At the r2SCAN level, ZrAgCu2LiSe4 (P-42m) shows an effective mass of electrons of 0.34 m0.
According to HISS+SOC, Be4CdTe5 (I-4m2) has an effective mass of electrons of 0.37 m0.
According to PBEsol, SnSiO4 (Pmmm) has an effective mass of electrons of 0.26 m0.
According to SCAN, 2H-MoSSe (P63mc) has an effective mass of electrons of 0.59 m0.
According to r2SCAN+rVV10, a two-dimensional (2D) nanosheet of SnGeS3 (P21/c) (thickness of 2 layers) has an effective mass of electrons of 0.65 m0.
At the r2SCAN+D3(BJ) level, Sb3AsS6 (P21/m) shows an effective mass of electrons of 0.33 m0.
According to mBJ, VNbZrCaO8 (I-4m2) has an effective mass of electrons of 1.07 m0.
At the AM05 level, LaInZnTe2Se (Pm) shows an effective mass of electrons of 0.28 m0.
At the r2SCAN+D3(BJ) level, a sheet of InRhF6 (C2/m) (3 layers) shows an effective mass of electrons of 1.83 m0.
According to BEEF-vdW, GaAlS2I2 (Pc) has an effective mass of electrons of 0.47 m0.
According to LDA, a two-dimensional (2D) nanosheet of GeI2 (P63mc) (layer number N = 1) has an effective mass of electrons of 0.20 m0.
At the HSE12s level, a two-dimensional (2D) nanosheet of Mo2WS5Te (Cm) (layer number N = 1) shows an effective mass of electrons of 0.42 m0.